Relaxed structures from a DFT study of these cases:
- an O vacancy with added H near the interface of amorphous Al2O3 on monolayer MoS2
- an O vacancy near the interface of amorphous Al2O3 on monolayer MoS2

They can include metastable forms and reference structures, such as a clean host or a free molecule. Learned potentials proposed many of the starting structures, and made any amorphous part.

A periodic cell (Al60H9Mo16O93S32, charge +3), relaxed in r2SCAN+rVV10:
210
Lattice="12.6898 0 0 0 10.9897 0 0 0 19.6064" pbc="T T T"
S 4.594 0.846 1.483
S 1.436 0.852 1.533
S 7.77 0.851 1.485
S 10.936 0.865 1.512
S 3.02 3.628 1.477
S 6.188 3.613 1.466
S 9.358 3.609 1.486
S 12.511 3.624 1.521
S 1.421 6.376 1.516
S 4.596 6.362 1.484
S 7.773 6.351 1.484
S 10.938 6.364 1.501
S 3.004 9.101 1.514
S 6.176 9.091 1.491
S 9.356 9.104 1.489
S 12.528 9.099 1.531
Mo 1.443 2.711 3.045
Mo 4.606 2.695 3.026
Mo 7.766 2.695 3.033
Mo 6.18 5.437 3.039
Mo 7.769 8.187 3.04
Mo 6.182 10.926 3.045
Mo 10.931 2.696 3.066
Mo 3.022 5.447 3.051
Mo 9.357 5.436 3.052
Mo 12.522 5.454 3.064
Mo 1.423 8.197 3.086
Mo 4.599 8.182 3.061
Mo 10.928 8.188 3.063
Mo 3.022 10.931 3.067
Mo 9.35 10.931 3.055
Mo 12.517 10.94 3.074
S 1.421 0.885 4.597
S 4.61 0.871 4.601
S 7.759 0.865 4.598
S 10.922 0.87 4.625
S 3.039 3.618 4.584
S 6.181 3.605 4.592
S 9.335 3.607 4.605
S 12.548 3.61 4.596
S 1.426 6.348 4.629
S 4.608 6.349 4.612
S 7.765 6.353 4.593
S 10.931 6.357 4.625
S 3.022 9.105 4.635
S 6.189 9.1 4.61
S 9.338 9.1 4.611
S 12.508 9.109 4.628
H 2.292 0.101 6.552
H 0.77 5.748 6.789
H 8.285 7.08 6.801
H 8.563 1.237 6.893
O 11.15 3.669 7.15
O 2.094 2.799 7.264
H 3.592 2.381 7.364
O 2.237 0.159 7.518
O 9.061 1.586 7.641
O 4.556 2.292 7.715
O 12.103 0.894 7.836
Al 10.754 2.133 7.833
O 0.671 5.726 7.777
O 8.19 7.239 7.754
O 0.57 9.146 7.884
O 10.255 9.491 7.889
O 6.516 4.752 7.968
O 3.685 5.048 8.017
Al 1.112 1.574 8.097
Al 2.13 4.157 8.329
O 2.621 7.807 8.293
Al 11.812 10.114 8.289
Al 5.118 3.886 8.412
Al 11.946 4.511 8.379
Al 0.845 7.523 8.436
O 4.554 10.072 8.431
Al 2.54 9.645 8.461
Al 6.953 6.247 8.63
O 5.483 7.334 8.564
Al 5.034 0.819 8.659
Al 3.87 6.648 8.747
Al 9.104 8.515 8.691
O 0.391 3.299 9.025
O 6.662 1.31 9.078
Al 5.673 8.938 9.299
Al 8.446 1.753 9.383
O 10.281 2.488 9.532
O 7.471 9.201 9.517
O 1.734 1.341 9.738
O 11.293 5.017 9.896
O 12.683 7.486 9.945
O 2.497 4.084 10.045
O 9.814 7.534 9.951
O 11.931 10.16 10.099
O 9.197 0.309 10.221
O 5.087 3.713 10.196
O 2.13 9.823 10.207
O 4.438 1.047 10.321
O 7.352 6.354 10.36
O 3.561 6.479 10.496
Al 1.39 2.857 10.599
O 7.729 2.762 10.684
Al 11.3 3.305 10.796
Al 11.232 6.609 10.76
Al 10.847 0.286 10.945
Al 2.833 0.504 10.89
Al 5.952 2.114 10.856
O 4.826 8.833 10.884
Al 0.38 9.009 10.95
Al 8.03 10.225 10.953
Al 3.788 4.739 11.121
O 11.954 1.579 11.34
Al 8.647 7.354 11.411
O 6.654 0.131 11.588
Al 3.303 7.929 11.57
O 0.223 3.588 11.754
Al 6.564 5.796 11.832
O 8.897 9.052 11.92
Al 5.296 10.124 12.05
O 2.226 1.945 12.066
Al 8.467 3.318 12.146
O 10.182 3.731 12.126
O 9.955 6.426 12.108
O 1.573 8.168 12.075
O 12.295 5.982 12.244
O 11.832 8.647 12.332
O 5.022 5.197 12.369
O 3.598 10.62 12.351
O 2.609 4.589 12.568
O 10.35 10.961 12.623
O 5.666 2.395 12.662
Al 0.338 1.888 12.831
O 7.37 4.514 12.771
O 7.437 7.013 12.781
Al 0.715 4.727 13.08
O 8.456 1.928 13.213
Al 10.609 5.179 13.156
Al 0.267 7.398 13.155
O 3.805 7.41 13.229
Al 10.332 9.278 13.217
O 5.91 9.234 13.403
O 1.013 0.29 13.608
Al 2.854 2.962 13.637
Al 2.764 0.027 13.824
Al 9.985 1.243 13.758
Al 5.739 4.091 13.8
Al 6.79 1.582 13.852
Al 3.189 5.839 13.932
O 11.646 1.828 14.074
O 1.119 3.122 14.089
O 1.365 6.135 14.072
Al 7.767 6.009 14.209
O 11.875 4.638 14.326
O 9.294 5.082 14.377
Al 4.608 8.511 14.354
O 3.973 4.134 14.535
O 3.381 1.488 14.598
O 9.136 8.824 14.587
O 11.901 7.413 14.668
O 6.652 0.173 14.88
O 6.554 2.935 14.936
O 6.204 5.544 14.859
Al 7.177 9.382 14.907
O 3.322 9.702 14.894
O 11.354 9.99 14.883
Al 12.63 0.196 15.025
O 9.444 0.702 15.29
Al 12.229 3.082 15.394
Al 12.367 5.907 15.727
O 3.476 6.303 15.676
O 5.722 8.516 15.685
O 8.066 6.831 15.845
Al 9.691 7.437 15.945
Al 12.243 8.615 16
O 0.859 9.851 16.034
Al 9.535 4.626 16.114
Al 9.731 10.094 16.134
O 0.19 1.519 16.212
O 10.454 3.102 16.259
Al 3.755 1.65 16.362
Al 3.933 4.686 16.441
O 10.642 5.976 16.437
O 0.303 4.367 16.505
Al 2.558 9.778 16.497
O 7.946 9.893 16.534
Al 6.647 3.039 16.717
O 2.963 3.164 16.736
Al 6.689 5.776 16.692
O 0.669 7.216 16.674
Al 6.747 0.287 16.764
Al 9.515 1.681 16.759
O 10.621 8.636 16.827
O 5.395 1.568 16.905
O 7.963 4.409 16.873
Al 2.389 6.903 16.983
O 5.497 4.366 17.096
O 2.676 0.433 17.181
O 7.82 1.721 17.223
O 3.315 8.425 17.357
Al 5.25 8.362 17.369
O 10.249 0.281 17.547
Al 1.633 3.984 17.553
Al 1.026 1.018 17.672
O 2.628 5.386 17.831
O 5.96 6.903 17.826
O 5.639 10.085 17.83
H 11.061 0.121 18.079
H 5.103 10.565 18.473
O 12.683 10.926 18.507
O 1.148 2.593 18.561
H 0.169 10.335 19.243
H 0.562 2.725 19.329

A periodic cell (Al60H9Mo16O93S32, charge +3), relaxed in r2SCAN+rVV10:
210
Lattice="12.6898 0 0 0 10.9897 0 0 0 19.6064" pbc="T T T"
S 1.463 0.978 1.527
S 4.621 0.977 1.482
S 7.793 0.981 1.483
S 10.96 0.997 1.502
S 6.21 3.739 1.472
S 9.383 3.738 1.485
S 3.042 3.751 1.484
S 12.542 3.752 1.518
S 1.451 6.499 1.503
S 4.622 6.486 1.489
S 7.798 6.477 1.488
S 10.965 6.488 1.498
S 3.039 9.228 1.506
S 6.204 9.216 1.493
S 9.38 9.23 1.484
S 12.551 9.221 1.523
Mo 6.206 0.064 3.042
Mo 9.376 0.068 3.047
Mo 1.464 2.833 3.048
Mo 4.63 2.82 3.033
Mo 7.792 2.823 3.035
Mo 6.205 5.562 3.044
Mo 7.797 8.314 3.042
Mo 3.049 0.068 3.062
Mo 12.543 0.078 3.059
Mo 10.958 2.826 3.061
Mo 3.043 5.577 3.051
Mo 9.385 5.562 3.051
Mo 12.556 5.585 3.061
Mo 1.453 8.321 3.069
Mo 4.627 8.308 3.061
Mo 10.954 8.314 3.056
S 1.446 0.999 4.598
S 4.633 0.992 4.602
S 7.785 0.989 4.591
S 10.951 0.997 4.614
S 3.056 3.744 4.592
S 6.207 3.729 4.597
S 9.365 3.734 4.606
S 12.57 3.743 4.596
S 1.455 6.491 4.623
S 4.63 6.477 4.615
S 7.795 6.481 4.596
S 10.962 6.485 4.622
S 3.044 9.23 4.627
S 6.216 9.228 4.609
S 9.369 9.229 4.607
S 12.538 9.24 4.606
H 1.91 10.787 6.62
H 8.298 7.051 6.85
H 8.553 1.172 6.881
O 11.182 3.615 7.162
H 2.99 2.45 7.292
O 2.02 2.763 7.376
O 9.038 1.553 7.621
O 2.02 10.96 7.569
O 4.523 2.27 7.737
O 0.153 8.792 7.676
O 12.03 0.788 7.828
Al 10.729 2.093 7.829
O 8.203 7.168 7.809
O 10.058 9.537 7.935
O 6.492 4.711 7.994
O 3.708 5.074 7.985
O 0.791 5.557 7.978
Al 0.988 1.477 8.211
Al 0.888 7.36 8.183
O 2.641 7.863 8.223
Al 11.692 9.983 8.211
Al 2.116 4.319 8.275
Al 5.079 3.819 8.367
Al 12.033 4.477 8.352
Al 2.785 9.655 8.539
O 4.589 10.068 8.454
Al 5.059 0.866 8.626
O 5.507 7.333 8.599
Al 6.95 6.189 8.655
Al 3.881 6.669 8.711
Al 9.071 8.447 8.764
O 6.703 1.155 9.095
O 0.218 3.078 9.12
Al 5.722 8.929 9.343
Al 8.441 1.657 9.371
O 10.23 2.402 9.532
O 7.492 9.125 9.617
O 1.803 1.306 9.758
O 11.301 4.959 9.873
O 0.256 7.408 9.945
O 2.422 4.107 10.001
O 9.885 7.469 10
O 11.95 10.071 10.034
O 5.038 3.691 10.184
O 2.168 9.816 10.211
O 9.204 0.241 10.255
O 4.489 1.003 10.338
O 7.403 6.306 10.379
O 3.525 6.486 10.463
H 0.739 6.772 10.525
O 7.682 2.71 10.639
Al 1.387 2.831 10.576
Al 11.331 3.212 10.707
Al 5.918 2.121 10.845
Al 11.213 6.48 10.793
Al 10.87 0.208 10.918
Al 2.89 0.522 10.933
O 4.84 8.821 10.907
Al 0.477 9.082 10.942
Al 8.066 10.169 11.035
Al 3.759 4.727 11.083
O 11.993 1.488 11.319
Al 8.7 7.279 11.466
Al 3.353 7.905 11.586
O 6.705 0.066 11.705
O 0.2 3.537 11.751
Al 6.576 5.745 11.826
O 12.546 6.064 12.035
O 8.961 8.971 11.96
O 2.255 1.953 12.068
Al 8.426 3.223 12.096
O 10.154 3.613 12.068
O 1.636 8.203 12.08
Al 5.32 10.088 12.102
O 10.032 6.318 12.179
O 5.013 5.18 12.337
O 11.899 8.676 12.302
O 3.624 10.612 12.382
O 2.59 4.595 12.544
O 10.361 10.924 12.613
O 5.643 2.368 12.656
O 7.356 4.441 12.739
Al 0.326 1.871 12.814
O 7.48 6.936 12.799
Al 0.709 4.731 13.009
Al 0.311 7.421 13.127
O 8.433 1.869 13.198
Al 10.438 4.963 13.204
O 3.804 7.369 13.243
Al 10.393 9.254 13.245
O 5.907 9.146 13.436
O 1.021 0.279 13.599
Al 2.834 2.941 13.634
Al 9.975 1.207 13.735
Al 2.769 0.002 13.848
Al 6.769 1.532 13.837
Al 5.72 4.047 13.782
Al 3.169 5.807 13.935
O 11.63 1.82 14.053
O 1.099 3.116 14.072
O 1.336 6.101 14.095
O 11.853 4.651 14.211
Al 7.738 5.947 14.242
O 9.188 4.908 14.418
Al 4.594 8.45 14.4
O 3.948 4.121 14.52
O 3.368 1.474 14.611
O 11.931 7.443 14.612
O 9.154 8.788 14.606
O 6.622 0.133 14.886
O 6.534 2.894 14.927
O 6.176 5.5 14.861
Al 7.157 9.349 14.924
O 3.321 9.672 14.915
O 11.36 9.982 14.871
Al 12.64 0.182 15.02
O 9.443 0.679 15.277
Al 12.233 3.067 15.357
Al 12.397 5.919 15.626
O 3.475 6.302 15.671
O 5.715 8.486 15.724
O 8.062 6.78 15.85
Al 9.671 7.438 15.942
Al 12.249 8.603 15.991
O 0.86 9.844 16.026
Al 9.729 10.078 16.134
O 0.193 1.515 16.193
Al 9.519 4.601 16.164
O 10.46 3.089 16.265
O 10.645 5.967 16.337
Al 3.743 1.642 16.375
O 0.293 4.375 16.427
Al 3.914 4.676 16.443
Al 2.552 9.772 16.521
O 7.943 9.868 16.533
O 0.664 7.209 16.645
Al 9.513 1.661 16.746
Al 6.63 3.006 16.712
O 2.938 3.156 16.728
Al 6.667 5.739 16.717
Al 6.736 0.262 16.768
O 10.629 8.618 16.82
O 5.384 1.546 16.913
O 7.943 4.383 16.916
Al 2.378 6.899 16.979
O 5.475 4.334 17.091
O 2.66 0.432 17.194
O 7.816 1.694 17.204
Al 5.239 8.34 17.407
O 3.304 8.411 17.375
O 10.248 0.263 17.535
Al 1.595 3.988 17.516
Al 1.008 1.03 17.675
O 2.603 5.376 17.81
O 5.944 6.871 17.843
O 5.636 10.065 17.845
H 11.062 0.109 18.07
O 1.09 2.621 18.536
H 5.138 10.54 18.522
O 12.674 10.917 18.487
H 0.548 2.762 19.334
H 0.139 10.385 19.273

A periodic cell (Al60H9Mo16O93S32, charge +1), relaxed in r2SCAN+rVV10:
210
Lattice="12.6898 0 0 0 10.9897 0 0 0 19.6064" pbc="T T T"
S 8.142 4.433 1.449
S 0.227 7.183 1.449
S 0.204 1.697 1.528
S 3.406 1.682 1.47
S 6.564 1.682 1.458
S 9.733 1.68 1.462
S 1.8 4.432 1.49
S 4.975 4.431 1.462
S 11.33 4.435 1.457
S 3.402 7.172 1.469
S 6.559 7.178 1.469
S 9.729 7.19 1.452
S 1.837 9.913 1.493
S 4.984 9.917 1.473
S 8.146 9.923 1.463
S 11.305 9.927 1.471
Mo 1.819 0.773 3.029
Mo 4.987 0.765 3.024
Mo 8.144 0.766 3.019
Mo 11.315 0.762 3.034
Mo 3.397 3.514 3.031
Mo 6.563 3.514 3.019
Mo 9.729 3.523 3.005
Mo 1.808 6.268 3.023
Mo 4.981 6.253 3.03
Mo 8.15 6.261 3.012
Mo 11.322 6.279 3.004
Mo 0.208 9.008 3.015
Mo 3.412 8.994 3.038
Mo 6.571 9.007 3.031
Mo 9.733 9.015 3.027
Mo 0.219 3.532 3.052
S 11.303 4.466 4.548
S 1.799 9.91 4.55
S 0.221 1.685 4.595
S 3.41 1.677 4.574
S 6.567 1.685 4.582
S 9.727 1.692 4.572
S 1.815 4.446 4.594
S 4.984 4.421 4.589
S 8.149 4.432 4.574
S 0.214 7.183 4.577
S 3.396 7.165 4.595
S 6.572 7.171 4.586
S 9.737 7.182 4.569
S 4.99 9.926 4.593
S 8.151 9.929 4.588
S 11.322 9.925 4.585
H 2.118 10.567 6.528
H 10.769 3.659 6.756
H 8.334 7.036 6.809
H 9.388 1.515 7.059
H 3.308 2.39 7.237
O 2.33 2.664 7.29
O 11.473 3.584 7.412
O 2.464 10.886 7.38
O 10.79 8.935 7.6
O 4.8 2.029 7.748
O 12.498 0.577 7.825
O 8.519 6.933 7.753
O 0.959 8.876 7.878
O 9.721 1.675 7.951
O 1.035 5.452 8.03
Al 1.515 1.27 8.132
O 6.665 4.566 8.057
O 3.867 4.787 8.108
Al 11.889 5.223 8.139
Al 10.307 7.39 8.184
Al 12.146 9.789 8.216
Al 11.562 2.023 8.351
Al 5.275 3.595 8.402
Al 2.167 4.075 8.434
Al 1.181 7.207 8.448
O 2.954 7.6 8.387
Al 2.744 9.437 8.488
O 4.666 9.887 8.456
O 5.729 7.137 8.628
Al 5.282 0.622 8.673
Al 7.202 6.061 8.659
Al 4.123 6.374 8.809
O 0.543 2.717 9.035
O 6.956 1.062 9.078
Al 8.653 1.417 9.405
Al 5.648 8.727 9.414
O 2.454 1.119 9.62
O 11.637 4.902 9.886
O 10.176 7.268 9.937
O 0.348 7.334 9.998
O 12.112 9.892 9.998
O 11.006 1.981 10.053
O 2.577 3.777 10.131
O 9.472 0.064 10.197
O 5.257 3.36 10.196
O 2.288 9.679 10.238
O 7.007 9.343 10.288
O 7.684 6.179 10.361
O 4.96 0.572 10.479
O 3.77 6.14 10.543
Al 1.591 2.342 10.598
O 8.083 2.581 10.647
Al 11.325 0.27 10.842
Al 11.723 3.417 10.81
Al 11.604 6.506 10.83
Al 6.259 1.932 10.877
O 4.761 8.552 10.927
Al 0.694 8.895 10.926
Al 3.231 0.2 10.957
Al 4 4.414 11.108
Al 8.342 10.124 11.133
O 0.312 0.871 11.359
Al 8.989 7.185 11.368
Al 3.526 7.542 11.662
O 0.5 3.231 11.814
Al 6.878 5.625 11.824
Al 5.73 9.933 11.798
O 9.256 8.863 11.921
O 7.135 0.175 12.03
O 2.675 1.687 12.117
Al 8.849 3.14 12.109
O 10.539 3.634 12.103
O 1.861 7.948 12.137
O 10.311 6.312 12.168
O 5.356 4.947 12.289
O 12.638 5.713 12.252
O 12.14 8.4 12.292
O 4.014 10.389 12.425
O 10.749 10.836 12.518
O 5.937 2.281 12.64
O 2.916 4.365 12.632
O 7.739 4.333 12.733
O 7.779 6.816 12.78
Al 0.83 1.527 12.908
Al 1.052 4.427 13.089
Al 0.571 7.168 13.144
Al 10.673 9.119 13.109
O 8.879 1.806 13.224
Al 10.976 5.025 13.171
O 6.274 9.015 13.244
O 4.091 7.115 13.34
Al 3.26 2.703 13.616
Al 10.378 1.052 13.721
Al 7.137 1.246 13.654
Al 6.128 3.821 13.715
O 1.486 0.027 13.788
Al 3.226 10.815 13.881
Al 3.454 5.579 14.028
O 12.059 1.562 14.061
O 1.522 2.856 14.12
O 1.635 5.873 14.133
Al 8.126 5.768 14.165
Al 4.978 8.372 14.216
O 12.229 4.366 14.317
O 9.668 4.87 14.37
O 4.375 3.885 14.499
O 9.524 8.626 14.528
O 3.795 1.294 14.668
O 12.19 7.148 14.654
O 6.925 2.623 14.848
O 6.576 5.264 14.845
Al 7.541 9.14 14.802
O 11.769 9.73 14.845
O 7.006 10.906 14.84
O 3.707 9.478 14.942
Al 0.313 10.937 15.085
O 9.842 0.427 15.227
Al 12.636 2.834 15.381
O 6.082 8.243 15.557
Al 0.104 5.65 15.685
O 3.697 5.873 15.829
O 8.463 6.597 15.795
Al 10.122 7.155 15.832
Al 12.598 8.363 15.98
Al 9.952 4.366 16.079
Al 10.077 9.81 16.062
O 0.542 1.287 16.241
O 10.846 2.831 16.224
O 1.184 9.631 16.203
Al 4.461 4.333 16.279
Al 4.13 1.433 16.425
O 11.051 5.704 16.424
O 0.721 4.115 16.482
Al 2.923 9.522 16.52
O 8.302 9.628 16.472
Al 7.069 2.756 16.617
Al 7.119 5.513 16.649
O 1.023 7.001 16.635
Al 7.116 0.023 16.686
Al 9.901 1.407 16.693
O 3.393 3.004 16.83
O 8.38 4.142 16.82
O 10.972 8.373 16.784
O 5.783 1.317 16.909
O 5.947 4.083 17.084
Al 2.695 6.614 17.133
O 3.048 0.196 17.208
O 8.215 1.444 17.162
Al 5.614 8.083 17.245
O 3.681 8.147 17.349
O 10.628 0.01 17.492
Al 2.009 3.814 17.629
Al 1.392 0.776 17.672
O 6.339 6.643 17.738
O 6 9.794 17.737
H 11.41 10.878 18.068
O 2.682 5.275 18.215
H 5.477 10.24 18.414
O 1.535 2.351 18.554
O 0.357 10.828 18.686
H 0.522 9.918 18.934
H 0.964 2.365 19.344

A periodic cell (Al60H9Mo16O93S32, charge +1), relaxed in r2SCAN+rVV10:
210
Lattice="12.6898 0 0 0 10.9897 0 0 0 19.6064" pbc="T T T"
S 3.426 1.775 1.5
S 6.588 1.772 1.488
S 9.755 1.771 1.497
S 1.816 4.512 1.53
S 4.994 4.514 1.497
S 8.166 4.517 1.487
S 11.348 4.517 1.492
S 0.243 7.266 1.481
S 3.422 7.256 1.497
S 6.58 7.261 1.5
S 9.748 7.271 1.487
S 1.854 10.001 1.519
S 5.007 10.004 1.497
S 8.169 10.009 1.493
S 11.32 10.014 1.503
S 0.218 1.786 1.561
Mo 5.009 0.851 3.05
Mo 8.166 0.853 3.05
Mo 9.755 3.611 3.049
Mo 8.17 6.345 3.046
Mo 11.341 6.355 3.037
Mo 0.225 9.094 3.044
Mo 11.331 0.848 3.068
Mo 1.837 0.862 3.055
Mo 0.227 3.618 3.092
Mo 3.419 3.6 3.07
Mo 6.585 3.6 3.054
Mo 5.001 6.339 3.062
Mo 1.827 6.358 3.053
Mo 3.432 9.081 3.061
Mo 6.591 9.094 3.059
Mo 9.752 9.099 3.059
S 0.238 1.768 4.629
S 3.432 1.756 4.6
S 6.588 1.769 4.612
S 9.745 1.78 4.606
S 1.827 4.538 4.63
S 5.007 4.509 4.624
S 8.17 4.518 4.612
S 11.322 4.55 4.604
S 0.231 7.268 4.607
S 3.416 7.257 4.622
S 6.591 7.26 4.616
S 9.757 7.264 4.602
S 1.817 9.997 4.568
S 5.009 10.014 4.617
S 8.171 10.015 4.619
S 11.339 10.009 4.616
H 2.11 10.566 6.538
H 8.215 7.148 6.821
H 1.22 5.36 6.875
H 9.276 1.94 7.088
H 3.304 2.333 7.227
O 2.325 2.61 7.279
O 11.413 3.516 7.347
O 2.445 10.87 7.4
O 10.776 8.924 7.585
O 12.475 0.584 7.831
O 4.777 2 7.76
O 1.088 5.433 7.846
O 8.429 6.998 7.753
O 0.928 8.876 7.845
O 9.629 1.608 7.922
O 6.632 4.55 8.045
Al 11.479 5.069 8.046
O 3.818 4.735 8.134
Al 1.482 1.247 8.159
Al 11.456 2.038 8.228
Al 10.223 7.409 8.166
Al 12.119 9.8 8.199
Al 5.257 3.564 8.412
Al 1.135 7.235 8.422
O 2.909 7.563 8.374
Al 2.153 3.923 8.511
Al 2.74 9.418 8.484
O 4.643 9.852 8.459
Al 7.159 6.047 8.649
O 5.68 7.106 8.626
Al 5.243 0.591 8.689
Al 4.08 6.335 8.816
O 6.911 1.035 9.1
O 0.636 2.746 9.078
Al 8.614 1.375 9.383
Al 5.635 8.694 9.415
O 2.47 1.08 9.629
O 11.634 4.882 9.832
O 10.163 7.248 9.915
O 11.06 1.936 9.99
O 0.341 7.281 9.967
O 12.11 9.861 9.983
O 9.465 0.046 10.179
O 5.264 3.332 10.204
O 2.61 3.744 10.193
O 2.273 9.636 10.231
O 7.672 6.158 10.342
O 7.001 9.312 10.276
O 4.948 0.518 10.502
Al 1.619 2.295 10.636
O 8.081 2.549 10.63
O 3.757 6.116 10.553
Al 11.77 3.373 10.736
Al 11.339 0.263 10.811
Al 11.591 6.458 10.794
Al 6.262 1.894 10.877
O 4.752 8.526 10.927
Al 0.68 8.86 10.917
Al 3.219 0.148 10.972
Al 4.024 4.394 11.136
Al 8.34 10.099 11.117
O 0.337 0.831 11.361
Al 8.985 7.16 11.356
Al 3.518 7.52 11.669
O 0.507 3.197 11.817
Al 6.889 5.592 11.813
Al 5.722 9.913 11.793
O 9.257 8.838 11.902
O 7.135 0.151 12.018
O 10.563 3.588 12.041
O 2.686 1.649 12.136
Al 8.868 3.109 12.078
O 10.305 6.26 12.13
O 1.845 7.912 12.123
O 12.637 5.679 12.226
O 5.367 4.929 12.295
O 12.128 8.365 12.269
O 3.996 10.336 12.438
O 10.759 10.818 12.492
O 5.939 2.254 12.64
O 2.925 4.342 12.653
O 7.752 4.299 12.71
O 7.788 6.786 12.765
Al 0.83 1.494 12.918
Al 1.053 4.394 13.085
Al 10.981 4.969 13.131
Al 0.554 7.133 13.129
Al 10.673 9.104 13.089
O 8.888 1.782 13.205
O 6.273 8.99 13.234
O 4.08 7.095 13.347
Al 7.148 1.223 13.647
Al 3.266 2.676 13.631
Al 10.384 1.025 13.704
Al 6.139 3.793 13.714
O 1.486 10.989 13.8
Al 3.224 10.79 13.895
Al 3.446 5.557 14.037
O 12.062 1.532 14.061
O 1.526 2.826 14.123
Al 8.142 5.733 14.146
O 1.621 5.849 14.129
Al 4.975 8.355 14.213
O 12.232 4.333 14.297
O 9.679 4.823 14.34
O 4.388 3.857 14.505
O 9.527 8.608 14.507
O 12.177 7.124 14.642
O 3.799 1.267 14.679
O 6.941 2.597 14.842
O 6.593 5.236 14.832
Al 7.544 9.115 14.79
O 11.776 9.704 14.832
O 7.008 10.882 14.829
O 3.71 9.456 14.955
Al 0.314 10.912 15.095
O 9.842 0.399 15.209
Al 12.639 2.808 15.378
O 6.085 8.219 15.548
Al 0.11 5.623 15.666
O 3.693 5.842 15.833
O 8.486 6.564 15.768
Al 10.145 7.124 15.801
Al 12.601 8.338 15.972
Al 10.078 9.78 16.046
Al 9.96 4.337 16.058
O 0.545 1.266 16.245
O 10.852 2.803 16.212
O 1.182 9.608 16.211
Al 4.469 4.306 16.281
Al 4.134 1.409 16.437
O 11.061 5.671 16.404
O 0.727 4.093 16.47
Al 2.923 9.5 16.532
O 8.305 9.601 16.459
Al 7.08 2.73 16.611
Al 7.135 5.488 16.633
O 1.025 6.976 16.617
Al 9.907 1.378 16.676
Al 7.12 10.986 16.677
O 3.399 2.983 16.837
O 8.391 4.115 16.806
O 10.974 8.344 16.768
O 5.791 1.293 16.906
O 5.96 4.06 17.076
Al 2.693 6.591 17.134
O 3.047 0.175 17.22
O 8.223 1.416 17.152
Al 5.621 8.056 17.238
O 3.684 8.12 17.351
O 10.638 10.971 17.469
Al 2.009 3.796 17.626
Al 1.391 0.762 17.683
O 6.356 6.618 17.722
O 6.005 9.767 17.73
H 11.41 10.85 18.058
O 2.671 5.258 18.22
H 5.496 10.208 18.421
O 1.535 2.338 18.558
O 0.349 10.821 18.694
H 0.522 9.921 18.973
H 0.968 2.356 19.354
